Simulation summary

Task: estimate the DD-PBE0 on HSE06 geometries result for Li replacing Ga next to a N-site vacancy (Li_{Ga}–V_{N}) in wurtzite GaN (charge 0, spin 1/2, about Cs symmetry, nucleus: Ga with 3 N at 1.90 to 1.91 Å, with the most spin, mean of 2 alike) (remark: this charge is never the stable one; the isotropic part lacks core polarization).
Answer: isotropic ⁶⁹Ga hyperfine coupling a 198 MHz and axial ⁶⁹Ga hyperfine coupling b (A∥ = a + 2b) 37.2 MHz

Q: What does PBEsol on r2SCAN geometries give for Ta diffusing by the vacancy mechanism in AuAl₂ [Fm3̄m] (occupying the Al lattice site, associated with a missing Al atom) (remark: not checked against measurements; activation energies built on it missed their lab check)?
A: The migration barrier (in all three dimensions) is 1.46 eV and the top of the highest hop in which the guest moves (above the lowest guest-vacancy pair) is 1.46 eV.

Q: What does LAK on r2SCAN geometries give for an O atom (bonded to 1 In, 1 Ga and 2 Zn at 1.90 to 2.12 Å) in amorphous In-Ga-Zn oxide (In:Ga:Zn = 2:1:2) (defect-free, quenched sample 6) (remark: such values missed their lab check; a learned potential made the glass)?
A: The quadrupole coupling C_Q of ¹⁷O is 2.05 MHz.

Task: estimate the DD-RSH-CAM result for interstitial Fe in 4H-SiC [P63mc] (remark: a lower state may be missing; a charge may not be stable; a further charge may be stable; this method missed its lab check).
Answer: highest stable charge 3 e

Task: estimate the r2SCAN on HSE06 geometries result for Sc replacing Mg next to Ti replacing Mg (Sc_{Mg}–Ti_{Mg}) in B1 MgO (charge 0, spin 3/2, about C2v symmetry, nucleus: Ti with 6 O at 2.17 to 2.23 Å, part of the defect and with the most spin).
Answer: net spin on the atom (in its Voronoi cell) 1.929 electrons

Q: What does r2SCAN+rVV10 give for the short-circuited Au/PbZr₀.₅Ti₀.₅O₃/Au heterostructure (tetragonal P4mm film, all layers (001)-oriented) (16 cation planes thick, ending in (Zr,Ti)O2 below and PbO above, ordered alloy, fcc Au strained to fit the film, abrupt single-domain model, at the bottom electrode) (remark: this method missed its lab check; sensitive to the k-mesh; includes any change in the interface's bonding)?
A: The change in the electron barrier on polarization switching (pointing away from the electrode minus toward it) is 1.26 eV and the effective screening length is 0.079 Å.

Task: estimate the optB88-vdW//rev-vdW-DF2 result for the reaction HfH(NH)* → HfH* + NH* on Hf/N-terminated HfN(100) (remark: this method puts whole depositions too far uphill).
Answer: reaction energy (each species adsorbed separately) 2.15 eV

Task: estimate the PBEsol result for the band of the torsion of NH2 bonded to Hf (mixed with the wag of NH2 bonded to Hf; rock of NH2 bonded to Hf; one mode per cell) at the reacting site after the step N-Hf(NH2)(NEtMe)2* + NH3 → N-Hf(NH2)2(NEtMe)* + HNEtMe (earlier: Hf(NEtMe)4 binds at N-H and loses NEtMe as HNEtMe, then NH3 replaces the grafted group's NEtMe with NH2, releasing HNEtMe) on β-Si3N4(0001) with 6.0 NH2 and 6.0 NH per nm² (1.5 nm² cell) (remark: not checked against measurements; the product may have lower forms; less sure, as it couples to atoms that were held; rough, from few k-points).
Answer: infrared intensity (per cell, summed over both in-plane directions) 54 km/mol

Q: What does r2SCAN with HSE06 band edges give for Si replacing O (Si_{O}) in rhombohedral BaTiO₃ (remark: a further charge may be stable)?
A: The highest stable charge is 6 e and the lowest stable charge is 0.00 e.

Task: estimate the r²SCAN result for Pt on Zr's site in monoclinic ZrO2 [P21/c] (net spin 2 μB at charge +2 and 1 μB at charge +1) (remark: the same atoms are lower as another defect; one charge would lose its carrier to a band; the host also self-traps holes; such energies were too low in their lab check).
Answer: vertical photoionization energy (hole release from charge +2) 0.41 eV

Task: estimate the r2SCAN+rVV10 result for an isolated slab of 7 cation layers cleaved from bulk α-Al₂O₃ (corundum, R3̄c) along the (0001) plane (2×2 periodicity, unpassivated, Sc substituted for Al at 1 per 78 Å² cell in cation layer 1 from the surface, orientation indexed to a = 4.8 Å, b = 4.8 Å, c = 13.0 Å) (remark: not checked against measurements; the k-mesh can miss a band edge).
Answer: ionisation energy (face near the dopants) 5.69 eV, ionisation energy (far face) 6.63 eV, electron affinity (face near the dopants) 1.23 eV, electron affinity (far face) 2.16 eV and calculated band gap (counting any surface states) 4.46 eV

Q: What does HSE06 ΔSCF on r2SCAN+rVV10 geometries give for an Al atom (bonded to 3 Cl, and to Ge of the surface) of intact adsorbed AlCl3 on clean Si₀.₅Ge₀.₅(100)-p(2×2) with buckled dimers (surface coverage 0.82 nm⁻²) (remark: its lab check passed, but had no case like this; one random arrangement of the alloy; its calibration, in a metal, may not carry over)?
A: The core-level Al 2p3/2 binding energy (from the vacuum level of the adsorbate-free surface, calibrated to one measured line) is 79.36 eV.

Task: estimate the LAK on r2SCAN geometries result for GaSb (space group F-43m) doped with Sn to 1.1×10²¹ cm⁻³ (6.25% substitution of Ga) (periodic doping, neutral charge state, lattice vectors held at pristine r2SCAN+rVV10 values, SOC off) (remark: not checked against measurements).
Answer: dopant scattering potential for electrons (rms matrix element times cell volume, between states 1.03 Å⁻¹ apart and 0.17 eV from the band edge) 46 eV Å³

Q: What does HSE06 ΔSCF give for an Al atom (bonded to 4 O at 1.80 to 1.87 Å; 1.9 Å from the defect's centre; 2.6 Å into the amorphous Al2O3 from the interface) at an O vacancy (charge 0; 1.0 Å into the amorphous Al2O3 from the interface) in a stack of β-Ga₂O₃(2̄01) capped with amorphous Al₂O₃ (remark: atoms' shifts narrowly missed their lab check; one small model of the interface; the glass has partly ordered; the frozen core made Al's shifts 12% off in test molecules)?
A: The core-level Al 2p binding-energy shift (relative to the same atom without the defect) is -0.12 eV.

Task: estimate the HSE06 on r2SCAN geometries result for an O atom (bonded to 1 In and 3 Zn; to 4 Zn without the defect; 2.79 Å from the defect) at interstitial H (charge -1; as H on metal; nearest metals Zn at 1.7 Å, Zn at 1.7 Å, Zn at 2.5 Å, Zn at 2.7 Å and In at 3.0 Å) in amorphous oxide with a metal composition of In:Ga:Zn = 2:1:3 (remark: such values missed their lab check; a learned potential made the glass; usually not the lowest form at this charge; includes a lasting rearrangement of the glass).
Answer: quadrupole coupling C_Q of ¹⁷O 2.72 MHz

Q: What does HSE06-D3(BJ) on r2SCAN+rVV10 geometries give for one NO molecule on free-standing 1L h-BN with a double-ring V10 pore, its 8 pore-edge atoms each carrying one H (the two faces of the relaxed defect are inequivalent, one labelled upper) (remark: r2SCAN+rVV10 missed its lab check on the few such cases measured; partly strain, at r2SCAN+rVV10's lattice constant)?
A: The energy relative to the free gas (at the transition state for passing through) is 0.197 eV and the barrier to pass through the sheet from its deepest physisorption well is 0.337 eV.

Task: estimate the r2SCAN+rVV10 result for the reaction H2O(g) → O(surface) + H2(g) on diamond(100)-(2×1), with one H on each dimer atom, after adsorbing 15.8 O per nm² (surface area of 1.01 nm² per cell) (remark: this method missed its lab check on metals).
Answer: mean reaction energy (from zero up to this coverage) 0.78 eV

Q: What does DD-PBE0 on r2SCAN geometries give for an interstitial Ni atom in organosilicate glass (SiCOH) with one methyl per three Si atoms (charge state +1, E_F at midgap, averaged over the lowest-energy site of each cell) (remark: not checked against measurements; the glass is a bond-switching model)?
A: The solution energy (against a free Ni atom) is -1.80 eV.

Q: What does LAK on r2SCAN geometries give for an O atom (bonded to 3 In and 1 Zn; 3.29 Å from the defect) at an O vacancy (charge +2; the missing O was bonded to 1 In and 3 Zn; nearest metals Zn at 2.3 Å, In at 2.4 Å, Zn at 2.8 Å, Zn at 2.9 Å and Zn at 3.0 Å) in amorphous In-Zn mixed oxide with a molar In-to-Zn ratio of 1:2 (remark: such values missed their lab check; a learned potential made the glass)?
A: The quadrupole coupling C_Q of ¹⁷O is -2.50 MHz.

Q: What does HSE06 give for Sn replacing Ga next to an O interstitial (Sn_{Ga}–Oᵢ) in monoclinic Ga₂O₃ (charge 0, spin 1/2, on the Ga site with 6 O at a mean 2.00 Å, about C1 symmetry, nucleus: Ga with 5 O at 1.83 to 2.22 Å, 2.22 Å from the atom with the most spin) (remark: this charge is never the stable one)?
A: The quadrupole coupling eQVzz/h of ⁶⁹Ga is 23.1 MHz, the field-gradient asymmetry η is 0.54, the net spin on the atom (in its Voronoi cell) is -0.008 electrons, the net s spin on the atom (in its PAW sphere) is -0.004 electrons, the net p spin on the atom (in its PAW sphere) is -0.006 electrons and the net d spin on the atom (in its PAW sphere) is 0.001 electrons.

Q: What does scalar-relativistic MP2 give for an isolated neutral La–Re atom pair (lowest-energy electronic solution found, head-on encounter, energy as E_CM) (remark: not checked against measurements; lacks spin-orbit coupling, which matters here)?
A: The distance of closest approach (at 100 eV) is 1.234 Å.

Task: estimate the RPBE-D3//r2SCAN+rVV10 result for SiH₂I₂ on rutile TiO₂(110) with a fluorinated surface of 5.2 terminal and 5.2 bridging F per nm² (coverage 0.87 per nm², reacted: split into SiHF2I (with F2 from the surface, unbound) and HI (unbound), 1 Si-H and 1 I-Si bonds opened and 1 I-H bond formed) (remark: not checked against measurements; electrons probably enter the slab's conduction band, so it's sensitive to the cell and method; depends on the slab's thickness; the surface is metastable, as it has a lower form; other products may be lower).
Answer: reactive adsorption energy from the gas (negative if exothermic) -1.94 eV

Task: estimate the r²SCAN result for indium on the titanium sublattice at the γ_us configuration for (101̄0) slip by 1/3[1̄21̄0] in Ti [P6₃/mmc] (remark: this method probably overstates the magnetism).
Answer: magnetic moment of In (on the site nearest the fault plane) 0.02 μB and magnetic moment of In (far from the fault) 0.00 μB

Task: estimate the r2SCAN on r2SCAN+rVV10 geometries result for a surface Si atom (bonded to 2 Si, and to O of the adsorbate; 0.3 Å above the adsorbate-free surface's top heavy atom) beside reacted MoO2Cl2 (split into ClMoO2 (on Si) and Cl (on Si)) on unpassivated Si(111) surface in the 2×2 adatom–rest-atom structure (surface coverage 0.65 nm⁻²) (remark: the real surface's full reconstruction is left out; other products may be lower).
Answer: Bader charge of Si (ground state) 0.86 e